Calculated properties

According to transition-state theory on rev-vdW-DF2//r2SCAN+rVV10 (no better than guessing on published processes), the initial uptake of HfCl4 with no inhibitor on bare Cu(111) versus amorphous SiO2 with 4.1 Si-CH3 per nm² (partial pressure of the precursor: 10 Pa) (remark: this method missed its lab check on sticking probabilities; first steps on ideal surfaces, not a film's selectivity; one patch of a glass that a learned potential made; the limits are for a further step that takes 1 s or no time; the slab may have a lower form; this approach missed its lab check on selectivity) has a lower limit of log10 of the uptake rate on Cu(111) over that on methylated SiO2 (150 °C) of 8.6, a lower limit of log10 of the uptake rate on Cu(111) over that on methylated SiO2 (250 °C) of 4.6, a lower limit of log10 of the uptake rate on Cu(111) over that on methylated SiO2 (350 °C) of 1.9, a upper limit of log10 of the uptake rate on Cu(111) over that on methylated SiO2 (150 °C) of 17.4, a upper limit of log10 of the uptake rate on Cu(111) over that on methylated SiO2 (250 °C) of 14.8 and a upper limit of log10 of the uptake rate on Cu(111) over that on methylated SiO2 (350 °C) of 12.9.